Simulation summary

Task: estimate the r2SCAN meta-GGA result for TaRuPtCu (space group Pmmm).
Answer: V/N 14.4 A^3/atom

Task: estimate the HSE06 hybrid DFT result for Sr2Zn2OSe2F2 (space group I4/mmm).
Answer: calculated E_gap 3.40 eV

Q: What does PBEsol+DMFT give for MnRu2Bi (space group Fm-3m) (in the unit cell of MnRu2Sb)?
A: The calculated E_gap is 0.00 eV.

Task: estimate the HSE06 hybrid DFT result for CoPt2Ni (space group C2/m).
Answer: net spin moment 1.09 Bohr magnetons per atom

Task: estimate the GGA-PBEsol result for SnSi8C (space group R3m).
Answer: formation energy from the elements 0.28 eV atom⁻¹

Task: estimate the HSE06 hybrid DFT result for Cu2GeSe2Te (space group Imm2) (remark: doubtful).
Answer: calculated minimum vertical band gap 0.573 eV

Task: estimate the PET-OMAD-S (machine-learned potential) result for SrAgCuGe2 (space group I-4m2).
Answer: minimum optical phonon frequency ω_min at the Γ point (imaginary modes negative) 50.33 cm⁻¹

Q: What does PET-OMat-S+D3(BJ) (machine-learned potential) give for ScIn4N5 (space group I-4m2)?
A: The elastic constant C44 is 70.35 GPa, the Poisson's ratio (Hill) is 0.326, the polycrystalline longitudinal sound velocity is 5.657 km s⁻¹, the aggregate shear-wave velocity VS is 2.874 km s⁻¹ and the Debye temperature ΘD from the average sound velocity is 384.9 K.

Task: estimate the PET-OMat-S (machine-learned potential) result for Al4PAsSb2 (space group Pmm2).
Answer: VRH shear modulus G 33.19 GPa, modulus of elasticity (Hill average) 84.00 GPa, Poisson's ratio (Hill) 0.266, empirical Vickers hardness estimate 5.011 GPa, polycrystalline longitudinal sound velocity 5.331 km s⁻¹ and aggregate shear-wave velocity VS 3.012 km s⁻¹

Q: What does HSE06 hybrid DFT give for Ti3Te (space group Pm-3n)?
A: The density of states within about 0.2 eV of the Fermi energy is 1.208 states/eV per atom.

Task: estimate the r2SCAN+rVV10 result for TiIrRhSn (space group I-4m2).
Answer: V/N 15.5 A^3/atom

Q: What does PET-OMat-S (machine-learned potential) give for Ni2PtAu9 (space group C2/m)?
A: The V/N is 16.6 A^3/atom.

Q: What does PBEsol+SOC give for SnMo3Se8 (space group R-3)?
A: The net spin moment is 0.28 Bohr magnetons per atom.

Task: estimate the WC result for Al4PAs2Sb (space group P-4m2).
Answer: calculated E_gap 0.99 eV

Q: What does MS-PBEl give for V2GaC (space group R-3m)?
A: The formation energy from the elements is -0.47 eV atom⁻¹.

Task: estimate the r2SCAN+D3(BJ) result for CaSrMgMoO6 (space group F-43m).
Answer: minimum optical phonon frequency ω_min at the Γ point (imaginary modes negative) -184.0 cm⁻¹, average high-frequency dielectric constant 4.508, static refractive index n(0) averaged over directions 2.123 and birefringence (ne − no) 0.000

Task: estimate the r2SCAN meta-GGA result for RbCrF6 (space group R-3) (remark: doubtful).
Answer: length of lattice vector a 7.460 Å

Q: What does r2SCAN meta-GGA give for PbHg5S2Te4 (space group P3m1)?
A: The V/N is 33.8 A^3/atom.

Task: estimate the rev-vdW-DF2 result for NiAuBi3 (space group P21/m).
Answer: density of states within about 0.2 eV of the Fermi energy 0.456 states/eV per atom

Q: What does r2SCAN+SOC give for AgZnGe (space group F-43m)?
A: The V/N is 18.8 A^3/atom.

Q: What does HSE06 hybrid DFT give for thallium astatide (TlAt) (space group Fm-3m)?
A: The calculated E_gap is 2.29 eV.

Task: estimate the r2SCAN meta-GGA result for VCrIr3Mn3 (space group P-6m2) (uniaxial strain ∥ [11-20]: +1%).
Answer: minimum optical phonon frequency ω_min at the Γ point (imaginary modes negative) -61.88 cm⁻¹

Task: estimate the r2SCAN meta-GGA result for galena (lead sulphide) ((111) in-plane biaxial strain of -1%).
Answer: strain energy per atom 1.417 meV atom⁻¹ and mean in-plane stress (negative in compression) -0.859 GPa

Q: What does rev-vdW-DF2 give for rock-salt ZrC (space group Fm-3m) (+2% uniaxial strain along [111])?
A: The density of states within about 0.2 eV of the Fermi energy is 0.154 states/eV per atom, the average Fermi velocity is 5.315 10⁵ m/s, the strain energy per atom is 5.987 meV atom⁻¹ and the longitudinal stress in uniaxial tension (+) or compression (−) is 7.553 GPa.